DFT results

Compound & System & Method & Remark & ECN_av(Ce) & Average nearest-neighbor bond length of Ce [Å] & Average q$_{Bader}$(Ce) [e] & Mean Δ(bond vector) far from dopants [Å] \\
\hline
6-cation-layer rutile (P42/mnm) TiO$_{2}$(110) slab in vacuum & unpassivated slab, 2×1 in-plane supercell, 1 Ce in place of Ti per 38 Å², dopants in the outermost cation plane & r²SCAN+rVV10 & not checked against measurements & 4.8 & 2.163 & 2.35 & 0.01 \\